First-principles data

* MnFeGaO₄ in Imma, orthorhombic: r2SCAN+U rms atomic displacement of manganese per Cartesian direction at 298 K 0.073 Å, rms atomic displacement of iron per Cartesian direction at 298 K 0.069 Å, rms atomic displacement of gallium per Cartesian direction at 298 K 0.066 Å, rms atomic displacement of oxygen per Cartesian direction at 298 K 0.073 Å
* GaGeSb in P3̄m1, trigonal: r2SCAN+rVV10 rms atomic displacement of gallium per Cartesian direction at 298 K 0.118 Å, rms atomic displacement of germanium per Cartesian direction at 298 K 0.105 Å, rms atomic displacement of antimony per Cartesian direction at 298 K 0.110 Å
* LaCuAl3 in I4mm: DFT (r2SCAN) rms atomic displacement of lanthanum per Cartesian direction at 298 K 0.074 Å, rms atomic displacement of copper per Cartesian direction at 298 K 0.087 Å, rms atomic displacement of aluminum per Cartesian direction at 298 K 0.086 Å
* AgRuTeO₆ in P3̄1c, trigonal: DFT (r2SCAN) rms atomic displacement of silver per Cartesian direction at 298 K 0.104 Å, rms atomic displacement of ruthenium per Cartesian direction at 298 K 0.077 Å, rms atomic displacement of tellurium per Cartesian direction at 298 K 0.076 Å, rms atomic displacement of oxygen per Cartesian direction at 298 K 0.095 Å
* SnSb₄Te₇ in P3̄m1, trigonal: r2SCAN+rVV10 rms atomic displacement of tin per Cartesian direction at 298 K 0.119 Å, rms atomic displacement of antimony per Cartesian direction at 298 K 0.126 Å, rms atomic displacement of tellurium per Cartesian direction at 298 K 0.106 Å
* CaO₂ in Immm, orthorhombic: DFT (r2SCAN) rms atomic displacement of calcium per Cartesian direction at 298 K 0.082 Å, rms atomic displacement of oxygen per Cartesian direction at 298 K 0.095 Å
* Ho₂Cu(SO₄)₂(TeO₃)₂ in P1̄, triclinic: DFT (r2SCAN) rms atomic displacement of holmium per Cartesian direction at 298 K 0.077 Å, rms atomic displacement of copper per Cartesian direction at 298 K 0.084 Å, rms atomic displacement of tellurium per Cartesian direction at 298 K 0.078 Å, rms atomic displacement of sulfur per Cartesian direction at 298 K 0.080 Å, rms atomic displacement of oxygen per Cartesian direction at 298 K 0.103 Å
* RbCuC₂ in P4₂/mmc, tetragonal: DFT (r2SCAN) rms atomic displacement of rubidium per Cartesian direction at 298 K 0.195 Å, rms atomic displacement of copper per Cartesian direction at 298 K 0.182 Å, rms atomic displacement of carbon per Cartesian direction at 298 K 0.174 Å